First-principles data

* amorphous InGaZnO4 with a low mass density of 5.24 g cm⁻³, Ga atom (bonded to 4 O; 3.85 Å from the defect) at an O vacancy (charge 0; the missing O was bonded to 2 Ga and 1 Zn; nearest metals Ga at 1.6 Å, Ga at 1.7 Å, Zn at 2.6 Å, Ga at 3.3 Å and Zn at 3.5 Å): r2SCAN (remark: such values missed their lab check; a learned potential made the glass) ⁷¹Ga quadrupolar coupling constant C_Q 13.9 MHz, η (EFG) 0.18